According to PBEsol, La$_3$YSn$_4$ in No. 8 has a polycrystalline P-wave velocity of 3.980 km/s, a S-wave velocity of the polycrystalline material of 2.195 km/s and a Debye temperature Θ$_D$ from the average sound velocity of 234.6 K. At the r2SCAN+D3(BJ) level, the (11$\bar{2}$0) facet of Sc$_2$SnN in No. 166 (t$_{film}$ = 9.8 Å) shows a WF of 3.05 eV. At the HSE06+D3 level, an isolated sheet of VTe$_2$H in No. 160 (1L) shows a cleavage energy E$_{cl}$ of 0.35 J m-2. According to r2SCAN, the (010) surface of Mg2Zn2Se3Te in Cm (6.3 Å film) has a VBM depth below vacuum of 5.95 eV.